r2SCAN+rVV10 gives an isolated slab of 6 cation layers cleaved from bulk rutile TiO₂ (P42/mnm) along the (110) plane (2×1, no adsorbates, 1 La_Ti + 1 F_O / 38 Å², dopants in the outermost cation layer) (remark: not checked against measurements) a minimum separation d_min between lanthanum and fluorine atoms of 3.19 Å and a bond-vector change averaged over bonds far from the dopants of 0.00 Å.